DFT results

| Compound | Symmetry | Functional | Remark | Enthalpy of formation [eV per atom] | experiment |
|---|---|---|---|---|---|
| dolomite CaMgC2O6 | R-3 | HSE06 hybrid DFT | - | -2.25 | formation enthalpy -2326.3 kJ/mol (dolomite, 298 K) |
| ScPdGa | P-6m2 | DFT-LDA | - | -0.87 | - |
| AgAlP2Se5S | P1 | DFT-LDA | - | -0.34 | - |
| ordered KNa0.5Rb0.5AgBi | Pm | DFT (PBEsol) | - | -0.28 | - |
| Na5H4Cl | Immm | SOGGA | - | -0.47 | - |
| Mg4RhCu | I422 | DFT-LDA | doubtful: it includes the strain energy of another functional's geometry | -0.28 | - |
| ZrIn2Si | I4/mmm | TPSS | - | -0.23 | - |
| Zr3Se4Te2 | P-3m1 | rev-vdW-DF2 | - | -1.26 | - |
| WCo5 | P-62m | r2SCAN meta-GGA | - | 0.14 | - |
| MgTa2Zr | P4mm | r2SCAN-L | - | 0.17 | - |
| Ti2HgBr4 | C2/m | DFT-LDA | - | -1.28 | - |
| ordered Ba0.125Sr0.875Ge2 | Pm | r2SCAN meta-GGA | doubtful: it includes the strain energy of another functional's geometry | -0.55 | - |
| Cu3Ag | I4/mmm | HSE06 hybrid DFT | - | 0.07 | - |
| PtGeS | P2_13 | GAM | - | -0.32 | - |
| ordered Sr0.5Ca0.5AuP | P-3m1 | DFT (PBEsol) | - | -0.94 | - |
| Hf6Mo3TlIn2 | Cmmm | LAK | doubtful: it includes the strain energy of another functional's geometry | -0.15 | - |
| ordered Si0.25Ge0.75O2 | P2/m | r2SCAN+rVV10 | - | -2.15 | - |
| MgCuZnCdSe4 | I-4 | BEEF-vdW | - | -0.62 | - |
| BaLaCoS4 | I4mm | mBEEF | - | -1.62 | - |
| Zn7SeTe6 | R3m | mBEEF | doubtful: it includes the strain energy of another functional's geometry | -0.54 | - |
| zircon-type scandium orthophosphate | I4_1/amd | DFT (PBEsol) | - | -3.02 | - |
| CsRb2I3 | P-3m1 | r2SCAN meta-GGA | - | -1.86 | - |
| ZrPd2Cd | Fm-3m | DFT (PBEsol) | - | -0.60 | - |
| BaNi2Sn2O7 | I4/mmm | r2SCAN meta-GGA | not the ground state | -1.82 | - |
| Cs4H4TeSSe2 | Cm | r2SCAN+D3(BJ)-ATM+SOC | - | -0.83 | - |
| Sc3PtRh2Ga3 | P-62m | DFT-LDA | doubtful: it includes the strain energy of another functional's geometry | -0.94 | - |
| Pb3Si2 | R-3m | HSE06 hybrid DFT | - | 0.40 | - |
| Na2CdThTe4 | P2/m | DFT (PBEsol) | - | -0.86 | - |
| Ga6P3SbAs2 | Cm | PET-MAD-S 1.6 (machine-learned potential) | - | -0.40 | - |
| Cs2PdH3Cl | Amm2 | PET-MAD-S 1.6+D3(BJ) (machine-learned potential) | doubtful: it relaxed to a cell whose proportions differ from the given one's by over 8% | -0.72 | - |
| TaCu2 | P6/mmm | MACE-MPA-0 (machine-learned potential) | - | 0.04 | - |
| Ga3BN3As | P3m1 | DFT (PBEsol) | - | -0.42 | - |